DFT results

When the reaction B-O-H* + SiCl4 → B-O-SiCl3* + HCl (next cycle's ligand exchange; following O-H* + BCl3 → O-BCl2* + HCl and then O-BCl2* + H2O → O-BCl(OH)* + HCl and then O-BCl(OH)* + H2O → O-B(OH)2* + HCl; the grafted B is bonded to one O of the surface) on low-cristobalite SiO2(101) carrying 4.9 single (Q³) SiOH groups per 100 Å² (simulation cell of area 1.63 nm²) is calculated with transition-state theory on HSE06-D3(BJ)//r2SCAN+rVV10 (remark: r2SCAN+rVV10 missed its lab check on barriers), the base-10 logarithm of the forward reaction rate constant (s⁻¹) from the adsorbed complex at 300 °C is 1.7 and the base-10 logarithm of the forward reaction rate constant (s⁻¹) from the adsorbed complex at 400 °C is 3.2.

When a shorted capacitor of polar (Pca21) ZrO2 (111) between Ru(0001) electrodes (6 cation planes thick, hcp Ru strained to fit the film, abrupt single-domain model, polarization counted from cubic fluorite, with 1/2 O removed and 1/2 N added for each outermost cation at its top interface, polarized away from the top interface) is calculated with HSE06 band edges on the r2SCAN+rVV10 line-up (remark: this method missed its lab check), the Schottky barrier for electrons Φ_Bn (P away from the contact) is 1.94 eV, the E_C − E_F at the interface that the polarisation points towards is 2.27 eV, the hole Schottky barrier height with polarization pointing away from the interface is 3.57 eV and the hole SBH at the interface on the head side of the polarization vector is 3.25 eV.

When an O atom (bonded to 1 In and 2 Ga at 1.85 to 2.15 Å) in amorphous In-Ga oxide (In:Ga = 1:1) (defect-free, quenched sample 6) is calculated with HSE06 on r2SCAN geometries (remark: such values missed their lab check; a learned potential made the glass), the ¹⁷O quadrupolar coupling constant C_Q is 5.17 MHz.

We ran B3LYP-D4/C-PCM with 12 explicit outer waters on the aqueous [Cu(C5H10NO2S)(H2O)2] complex (tetrahedral, singlet, ligand bound by 1 amine N and 1 thioether S; ligand, in any protonation state: L-methioninate) and found that its avg. d(Cu–N_amine) is 2.108 Å, its mean bond length from Cu to the ligand's thioether S is 2.271 Å, its mean bond length ⟨Cu–O_w⟩ is 2.191 Å, its number of hydrogen bonds accepted from the solute by outer-shell water molecules is 2 and its number of HOH···solute hydrogen bonds from the outer waters is 4.

We ran HSE06 on an As vacancy near the interface of HfO2 on In-terminated InAs(001) (5.0 Å into the InAs from interface 1, the upper cation-terminated (001) face of InAs against HfO2, at a site bonded to 4 In) (remark: one site in one model; the defect moves or rebonds away from this site) and found that its total spin moment in charge state -3 is 0.00 Bohr magnetons and its minimum In–In distance across the vacancy (q = -3) is 2.81 Å.

We ran DD-PBE0 on HSE06 geometries on K(Ga) in gallium nitride (GaN) (charge 0, spin 1, about Cs symmetry, nucleus: K with 5 N at 2.35 to 3.05 Å, part of the defect, 2.35 Å from the atom with the most spin) (remark: the sign means little, as η is near 1) and found that its ³⁹K nuclear quadrupole coupling constant (NQCC), eQV_zz/h is 4.48 MHz.

We ran PBEsol on rescaled r2SCAN geometries on a free-standing 0.83 nm diameter [100] nanowire of OsAl (space group Pm-3m) (12 atoms per repeat, as Al6Os6) (remark: this method missed its lab check on elements' work functions) and found that its work function Φ is 4.35 eV.

We ran BEEF-vdW on rev-vdW-DF2 geometries on an ordered monolayer of the thiol C6H6S (R-SH → RS* + ½ H2, R = phenyl) on clean θ-TaN(0001) slab terminated in Ta (molecular coverage 3.36 nm⁻², 1 per periodic cell) (remark: not checked against measurements) and found that its work function of the bare surface is 5.25 eV.

We ran rev-vdW-DF2 on the band of the rock of CH3 bonded to C (mixed with the rock of CH3 bonded to N; C-C stretch of CH3 bonded to C; the higher in wavenumber of 2 such; 4 modes per cell) at the reacting site after the step O-H* + Hf(NEtMe)4 → O-Hf(NEtMe)3* + HNEtMe on OH/H-terminated Ge(100)-(2×1) (one of each per dimer, all OH on the same side of the dimer row) (simulation cell of 1.3 nm²) (remark: not checked against measurements; the product may have lower forms) and found that its IR intensity per cell with the field normal to the surface is 11 km/mol.

When a substrate-free HfO2 film 6 cation layers thick, cut parallel to the (100) plane of the antipolar Pbca crystal (indexed in a 10.0 × 5.2 × 5.0 Å basis, double-sided NH3 adsorption, 2 per side per 26 Å² cell) is calculated with one-shot HSE06 on r2SCAN+rVV10 orbitals and geometries (remark: this method missed its lab check; sensitive to the arrangement of H; the k-mesh can miss a band edge), the mean bulk-based ionization potential (IP) of the top and bottom surfaces is 5.39 eV.

We ran r2SCAN on r2SCAN+rVV10 geometries on an F atom (bonded to C; one of 6 alike) of intact adsorbed hexafluoroacetylacetone (enol) on bare (111)-oriented platinum surface (at a coverage of 0.94/nm²) and found that its Q_Bader of F (ground state) is -0.67 e, its Bader charge on F in the core-hole state, including the charge of the hole is 0.05 e, its Bader electron gain ΔN of the adsorbate in response to core ionization (overestimates the transferred charge) is 0.49 and its highest minus lowest initial-state F 1s core-level shift (CLS) among like atoms is 0.52 eV.

We ran DD-PBE0 on HSE06 geometries on Cr(Si) in sinoite (disilicon dinitride oxide) (charge 0, spin 1, about C1 symmetry, nucleus: Cr with 1 O at 1.73 Å and 3 N at 1.82 to 1.84 Å, part of the defect and with the most spin) (remark: transition-metal guests' couplings missed their lab check; the orbital term is left out, and may be large) and found that its Fermi contact hyperfine coupling of ⁵³Cr is 21.4 MHz and its anisotropic hyperfine constant b of ⁵³Cr (A∥ = a + 2b) is 6.55 MHz.

When a Hf atom (bonded to 6 O at 1.97 to 2.40 Å; 3.1 Å from the defect's centre; 1.3 Å into the orthorhombic Hf0.5Zr0.5O2 from the interface) at an O vacancy with added N (charge +5; 1.4 Å into the amorphous SiO2 from the interface) in a stack of orthorhombic Hf0.5Zr0.5O2(100) on amorphous SiO2 is calculated with PBEsol ΔSCF on HSE06 geometries (remark: atoms' shifts narrowly missed their lab check; one small model of the interface; the alloy is an ordered stand-in; includes a wider rearrangement of the stack; atoms move off their sites; a final state kept from drawing electrons into an empty level; the frozen core made Hf's shifts 21% too large in test molecules), the Hf 4f core-level shift relative to the same atom in the defect-free structure is 0.99 eV, the Hf 4f binding-energy shift excluding final-state screening, vs. the same atom with no defect is 1.03 eV and the final-state component of the Hf 4f CLS vs. the same atom in the defect-free cell is -0.04 eV.

When Be(Si) in molybdenum disilicide (MoSi2) (space group I4/mmm, No. 139) is calculated with r2SCAN (remark: not checked against measurements; may not be converged with the cell's size), the dissolution energy of Be with elemental bulk Be and Si as reference states is 0.47 eV.

When an N atom (bonded to 1 Si at 1.88 Å and 3 Ga at 1.89 to 1.97 Å; bonded to the added Si; 1.6 Å into the GaN from the interface at the Ga face (0001) of GaN) at a Ga dangling bond (backed by three N) with Si in place of the Ga (charge 0; 0.6 Å into the GaN from the interface at the Ga face (0001) of GaN) in a stack of GaN with SiO2 films on its polar faces is calculated with PBEsol ΔSCF on HSE06 geometries (remark: atoms' shifts narrowly missed their lab check; one small model of the interface), the N 1s core-level shift relative to the same atom in the defect-free structure is 0.14 eV, the N 1s binding-energy shift excluding final-state screening, vs. the same atom with no defect is 0.25 eV and the final-state component of the N 1s CLS vs. the same atom in the defect-free cell is -0.11 eV.

When hydrogen interstitial defect in amorphous In-Sn-Zn oxide of metal composition In:Sn:Zn = 1:1:1 (150-atom cell, configuration 5, Fermi energy at the conduction band edge, ½H2 reference) is calculated with HISS (remark: a learned potential made the glass; not checked against measurements), the formation energy of the energetically most favourable site, charge +1 is -1.28 eV and the minimum formation energy across sites in the -1 charge state, excluding non-hydride configurations at -1 is 0.15 eV.